First-principles data

We ran rev-vdW-DF2 on a 2D slab of ordered GeS0.25Se0.25Te0.5 (in-plane strain: +2%, biaxial) and found that its ionization potential is 4.69 eV.
When TaVS5 [P2/m] is calculated with PET-MAD-S 1.6 (machine-learned potential), the lowest optical phonon at the zone centre (negative if imaginary) is -80.11 cm⁻¹.
When Ti4ZnGaC2 [P-6m2] is calculated with PBEsol, the density of states within about 0.2 eV of the Fermi level is 0.580 states/eV per atom.
When Co3Pt2Re3 [P-6m2] (sheared by +0.75% between the [11-20] and [0001] axes) is calculated with PBEsol, the net magnetic moment is 0.32 μB per atom.